r2SCAN run on Pb2NiN2 (space group I4/mmm), on the lattice of Ca2NiN2 finished: nearest-neighbor distance averaged over all atoms = 2.087 angstrom, mean bond length between the Pb site and its 5 nearest neighbours = 2.513 angstrom
PBEsol run on KMgSb (space group P4/nmm), on the lattice of KCdSb finished: nearest-neighbor distance averaged over all atoms = 3.138 angstrom, mean bond length between the Mg site and its 4 nearest neighbours = 2.912 angstrom
r2SCAN run on Ag3 Au1 Se2 (space group R32), lattice parameters set to Ag3AuS2 values finished: nearest-neighbor distance averaged over all atoms = 2.441 angstrom, mean bond length between the Se site and its 4 nearest neighbours = 2.460 angstrom
r2SCAN run on Ir2 Ni1 Pt1 (space group I-4m2), under biaxial strain of +1.5% in the (001) plane, other dimensions fixed finished: nearest-neighbor distance averaged over all atoms = 2.700 angstrom, minimum first-shell distance around Ni = 2.700 angstrom, first-shell Ni bond distance (max.) = 2.718 angstrom
r2SCAN run on Mo3Ge4Si2 (space group C222), on the lattice of Ta3Ge4Si2 finished: nearest-neighbor distance averaged over all atoms = 2.608 angstrom, mean bond length between the Mo site and its 10 nearest neighbours = 2.757 angstrom
r2SCAN run on Al2 Co3 Ge2 (space group Immm), under biaxial strain of +1% in the (100) plane, other dimensions fixed finished: nearest-neighbor distance averaged over all atoms = 2.387 angstrom, minimum first-shell distance around Al = 2.432 angstrom, first-shell Al bond distance (max.) = 3.015 angstrom
r2SCAN run on B2 Ba1 Ge1 O6 (space group R-3), +1.5% axial strain along [0001] at fixed cross-section finished: nearest-neighbor distance averaged over all atoms = 1.564 angstrom, minimum first-shell distance around B = 1.378 angstrom, first-shell B bond distance (max.) = 1.378 angstrom
r2SCAN run on CrB-type MoB, under biaxial strain of +1% in the (010) plane, other dimensions fixed finished: nearest-neighbor distance averaged over all atoms = 2.098 angstrom, minimum first-shell distance around B = 1.860 angstrom, first-shell B bond distance (max.) = 1.860 angstrom